Simulation summary

GGA-PBEsol run on CaZn2GaAl in F222 finished: DOS near EF (about ±0.4 eV) = 0.338 states/eV per atom
GGA-PBEsol run on La3In2Ge in P-3m1 finished: DOS near EF (about ±0.2 eV) = 0.515 states/eV per atom, G_VRH = 17.69 GPa, isotropic Young's modulus in the Voigt–Reuss–Hill (VRH) scheme = 48.12 GPa, elastic stiffness constant C11 = 92.51 GPa, elastic stiffness constant C12 = 51.62 GPa, elastic stiffness constant C13 = 32.02 GPa
LDA run on ordered AlSb0.75As0.25 in R-3m finished: cell volume per atom = 21.4 Å^3/atom
LDA run on CaMgGe in P6_3/mmc finished: heat of formation = -0.51 eV per atom
r²SCAN+D3(BJ) run on NbSe2H in R3m finished: crystal density = 6.237 g/cm3, mean nearest-neighbour (NN) spacing = 2.304 Å, a = 3.417 Å, cell length c = 19.90 Å, average Se-site bond length (6 nearest neighbors) = 2.638 Å
WC run on rock-salt calcium monotelluride in Fm-3m, pressure: 1.5 GPa (remark: doubtful: it includes the strain energy of another functional's geometry) finished: enthalpy relative to the NiAs-type phase = -48.41 meV/atom
r²SCAN+SOC run on LaYPt2 in Amm2 finished: cell volume per atom = 23.6 Å^3/atom
HSE run on YTiHfIr2 in I-4m2 finished: calculated band-gap energy = 0.00 eV
r²SCAN run on Zn6TiO8 in Fm-3m finished: lowest zone-center optical phonon frequency (negative if imaginary) = 65.25 cm⁻¹, direction-averaged optical dielectric constant = 4.707, directionally averaged long-wavelength refractive index = 2.170, optical anisotropy Δn (ne − no) = 0.000
GGA-PBEsol run on Ba2ZrTiN4 in I-4, at the lattice parameters of Ba2HfZrN4 finished: ε(0) = 24.7
GGA-PBEsol run on La2Ru4ZnSi3 in P-4m2 finished: B0 = 154 GPa
PET-MAD-S 1.6 (machine-learned potential) run on BeZn2Se3 in Imm2 finished: cell volume per atom = 20.7 Å^3/atom